Computed values

Within rev-vdW-DF2//r2SCAN+rVV10, the reaction acetone → C3H5O* + H* (by C-H scission) on bare ruthenium(0001) (lateral cell area: 1.01 nm²) (remark: r2SCAN+rVV10 missed its lab check on barriers) is found to have an activation barrier (from the adsorbed state) of 0.40 eV and a transition-state energy (relative to the separated reactants) of -0.66 eV.
the aminated (001) surface of monoclinic HfO$_{2}$, bearing bridging NH$_{2}$ and OH at 3.8 and 3.8 nm⁻², respectively, after adsorbing 1.9 HCl per nm² (lateral cell area of 1.05 nm²) was studied in HSE06//r2SCAN+rVV10 (remark: a rebuilt layer, which a real surface needn't reach; the starting surface has a lower form), where its shift of the vacuum level from the unmodified surface (against the potential deep in the slab) equals -0.62 eV.
Within ωB97M-V/C-PCM//B3LYP-D4, the aqueous cleavage of the Si-C bond of Si(OH)F2-CH2SiH3 (a cluster model of SiC or SiCO) by HF2⁻ (3 further explicit waters, etchant at 1 mol/L, associative path) (remark: this method missed its lab check) is found to have a Gibbs energy of the reactant complex relative to the separated reactants (25 °C) of 14.2 kJ/mol, a Gibbs energy of the first transition state relative to the separated reactants (Si-F forms and Si-O forms, 25 °C) of 80.8 kJ/mol, a Gibbs energy of the first intermediate relative to the separated reactants (adduct, 25 °C) of 37.6 kJ/mol, a Gibbs energy of the second transition state relative to the separated reactants (Si-O breaks and H transfer, 25 °C) of 82.7 kJ/mol, a Gibbs energy of the second intermediate relative to the separated reactants (adduct, 25 °C) of 26.4 kJ/mol and a Gibbs energy of the third transition state relative to the separated reactants (Si-F forms, 25 °C) of 66.9 kJ/mol.
Within rev-vdW-DF2 on r2SCAN+rVV10 geometries, one Rh atom on free-standing monolayer 1T-HfSe2 with two Se vacancies, one in each face and as close as they can be (remark: the same calculation in r2SCAN+rVV10 missed its lab check; the empty opening is metastable) is found to have a binding energy (at its deepest site, against the free atom, positive if bound) of 7.03 eV, an energy relative to the free atom (at the transition state for passing through) of -5.80 eV, an energy relative to an adatom on the pristine sheet (at its deepest site) of -2.35 eV and an energy relative to an adatom on the pristine sheet (at the transition state for passing through) of -1.12 eV.
Within scalar-relativistic LDA, an isolated pair of neutral Ga and Os atoms (lowest electronic state found, head-on collision, by centre-of-mass energy) (remark: not checked against measurements) is found to have a distance of closest approach (at 300 eV) of 0.883 Å, a distance of closest approach (at 1000 eV) of 0.662 Å and a distance of closest approach (at 3000 eV) of 0.489 Å.
Within transition-state theory on PBE0-D3(BJ)//ωB97M-V, the gas-phase reaction GaBr3 + H2O → GaBr2(OH) + HBr (remark: not checked against measurements; the saddle lies below the separated products; the barrier from the reactants' complex may be much higher) is found to have a log10 of the rate per molecule in s⁻¹ under 100 Pa of the co-reactant (200 °C) of -1.2, a log10 of the rate per molecule in s⁻¹ under 100 Pa of the co-reactant (300 °C) of -0.4 and a log10 of the rate per molecule in s⁻¹ under 100 Pa of the co-reactant (400 °C) of 0.1.
Within transition-state theory with Eckart tunneling on PBE0-D3(BJ)//ωB97X-D3(BJ), the gas-phase reaction MoOF4 + Si(NH2)(OSiH3)3 → Mo(NHSi(OSiH3)3)(OH)F4 (second reactant: a molecular model of an amino group on oxide; surface modeled: silicon oxynitride) (remark: not checked against measurements) is found to have a log10 of the rate constant in cm³ molecule⁻¹ s⁻¹ (100 °C, high-pressure limit) of -34.4, a log10 of the rate constant in cm³ molecule⁻¹ s⁻¹ (200 °C, high-pressure limit) of -30.8, a log10 of the rate constant in cm³ molecule⁻¹ s⁻¹ (300 °C, high-pressure limit) of -28.4 and a log10 of the rate constant in cm³ molecule⁻¹ s⁻¹ (400 °C, high-pressure limit) of -26.7.
the gas-phase reaction Co(acac)(C2H4)2 + NH3 → Co(NH2)(C2H4)2 + Hacac (acac: acetylacetonato) was studied in CCSD(T)//PBE0-D3(BJ) (remark: not checked against measurements; a ground state's spin is unsure; a large T1 diagnostic), where its reaction enthalpy at 298 K equals 131.6 kJ/mol.
Within hybrid DFT (HSE06), Cl on O's site next to interstitial H in monoclinic ZrO2 (space group P21/c) (in its lowest form at each charge) (remark: the supercell may bias an open shell's anisotropy; not checked against measurements) is found to have a lowest principal value of the elastic dipole (positive if it expands the crystal) (charge -1, Fermi level at the valence band top) of 2.9 eV, a middle principal value of the elastic dipole (positive if it expands the crystal) (charge -1, Fermi level at the valence band top) of 11.8 eV and a highest principal value of the elastic dipole (positive if it expands the crystal) (charge -1, Fermi level at the valence band top) of 17.4 eV.
Within detailed balance with unit sticking on optB88-vdW//rev-vdW-DF2, adsorbed AlH$_{2}$Br on Mo(110) (remark: the same calculation in rev-vdW-DF2 missed its lab check on binding energies; some starts fell apart, so it may be short-lived) is found to have a log10 of the desorption rate constant in s⁻¹ (200 °C) of -14.9, a log10 of the desorption rate constant in s⁻¹ (300 °C) of -9.4 and a log10 of the desorption rate constant in s⁻¹ (400 °C) of -5.6.
Within ωB97M(2) with measured sublimation enthalpies and rev-vdW-DF2's formation energy of the solid, the reaction Ru(C6H6)(chd)(g) + 6 Al(C2H5)3(g) → RuAl6(s) + 2 C6H6(g) + 17/2 C2H4(g) + 19/2 C2H6(g) + 1/2 H2(g) (chd: 1,3-cyclohexadiene) (remark: the same calculation in ωB97M-V missed its lab check) is found to have a reaction enthalpy at 298 K of -1.90 eV.
Within DFT (r2SCAN), an O atom (bonded to 4 Zn; 2.82 Å from the defect) at interstitial H (charge -1; as H on metal; nearest metals Zn at 1.6 Å, Zn at 1.9 Å, Zn at 2.6 Å, Zn at 2.8 Å and Zn at 2.9 Å) in amorphous In-Ga-Zn oxide (In:Ga:Zn = 1:1:4) (remark: not checked against measurements; a learned potential made the glass; usually not the lowest form at this charge; includes a lasting rearrangement of the glass; without the cell's charged background, about 0.2 eV higher per unit of positive charge; with the core hole its sign may differ) is found to have an initial-state O 1s binding-energy shift (relative to its element's mean in the defect-free film) of 0.09 eV and an initial-state O 1s binding-energy shift (relative to the same atom without the defect) of -0.18 eV.